PBE0@PBE predicts that kyanite (Al2SiO5) has a calculated band gap of 8.5 eV. Experimentally, it has a band gap of 9.4 eV (kyanite, 300 K, normal-incidence specular reflectance).
r2SCAN gives Al5P2AsSb2 in Cm an average volume per atom of 24 A^3/atom.
HSE12s predicts that cubic RuPtPdCu in #216 (lattice parameters set to FePtPdCu values) has a calculated band gap of 0.0 eV.
r2SCAN predicts that rhombohedral La5SeP4 in #166 has an average volume per atom of 28 A^3/atom.
PBEsol gives triclinic CuMnCl3I in #1 an E_form of -0.7 eV per atom.
r2SCAN gives orthorhombic Zn7Cu in #69 (-4.5% biaxial strain in (010), no Poisson relaxation) a mean in-plane normal stress in the tension-positive convention of -12.95 GPa.
rVV10 predicts that triclinic Si20H46N2O2Zn2 in #2 has a calculated band gap of 3.0 eV.
LC-ωPBE predicts that rhombohedral aluminum carbide (shear strain of +3.6% between the [1-100] and [11-20] directions) has a calculated band gap of 7.0 eV. Experiment gives unstrained Al4C3 (R-3m) a band gap of 2.0 eV (approximate value).
BEEF-vdW predicts that rhombohedral Ti3NiS6 in #148 (biaxially strained by +0.8% in the (0001) plane) has a density of states N(E) averaged over approximately EF ± 0.2 eV of 0.398 states/eV per atom, a strain-induced change in total energy of 0.963 meV per atom and a mean in-plane normal stress in the tension-positive convention of 1.300 GPa.
AM05 predicts that triclinic In2AlGaS4 in #1 has a CBM effective mass of 0.22 m0.
rev-vdW-DF2 gives tetragonal Li2BeSnSe4 in #82 (P = 1.5 GPa) a reciprocal of the direction-averaged inverse hole effective mass of 0.523 m0.
HSE06 gives Sn4Zn4Te3Se5 in Cm a calculated band gap of 0.0 eV.